r2SCAN+rVV10 gives Fr$_{5}$Rb$_{3}$H$_{8}$ (R-3m) an in-plane (ab) hole effective mass of 0.81 m_0 and an effective hole mass along the crystallographic c axis of 0.75 m_0.

r2SCAN predicts that La$_{3}$BiO$_{6}$ (R-3) has an in-plane (ab) hole effective mass of 4.2 m_0 and an effective hole mass along the crystallographic c axis of 2.2 m_0.

r2SCAN+rVV10 gives CsCuRhBr$_{6}$ (C2) a hole mass 15° off the a-axis of 8.6 m_0, a hole mass along the b-axis of 13 m_0 and a m$_{h}$* (15° from c*) of 39 m_0.

r2SCAN+U gives Mn$_{6}$O$_{7}$F$_{5}$ (C2) a hole mass 3° off the a-axis of 2.8 m_0, a m$_{h}$* (3° from c*) of 9.0 m_0 and a hole mass along the b-axis of 17 m_0.

r2SCAN+rVV10 predicts that Sr2LaPaBi4 (P2/m) has a hole effective mass at 12° from [101] of 0.22 m_0, a hole mass along the b-axis of 0.57 m_0 and a hole effective mass at 11° from [10−1] of 2.1 m_0.

r2SCAN+U predicts that Ra$_{2}$MnB$_{6}$O$_{12}$ (R-3) has an in-plane (ab) hole effective mass of 4.5 m_0 and an effective hole mass along the crystallographic c axis of 18 m_0.

r2SCAN gives Sr$_{2}$ZnMoO$_{6}$ (P2$_{1}$/c) a hole mass along the b-axis of 0.98 m_0, a hole mass 2° off the a-axis of 1.1 m_0 and a m$_{h}$* (2° from c*) of 1.3 m_0.

r2SCAN+rVV10 predicts that ammineite (Cu(NH$_{3}$)$_{2}$Cl$_{2}$) has an effective hole mass along the crystallographic c axis of 0.63 m_0.

r2SCAN predicts that calcium scandium oxide (Cmcm) has an effective hole mass along the crystallographic c axis of 0.77 m_0, a hole mass along the b-axis of 6.0 m_0 and an effective hole mass parallel to a of 8.4 m_0.

r2SCAN gives SrPbGeO$_{5}$ (C2/c) a hole effective mass at 14° from [10−1] of 1.0 m_0, a hole effective mass at 11° from [101] of 2.8 m_0 and a hole mass along the b-axis of 23 m_0.

r2SCAN predicts that KCuO (I4/mmm) has an in-plane (ab) hole effective mass of 21 m_0 and an effective hole mass along the crystallographic c axis of 3.4 m_0.

r2SCAN+U+rVV10 predicts that PbMn$_{2}$Br$_{6}$ (C2/m) has a hole effective mass at 2° from the c axis of 0.66 m_0, a hole mass along the b-axis of 2.6 m_0 and a hole mass 2° off the bc-plane normal of 9.6 m_0.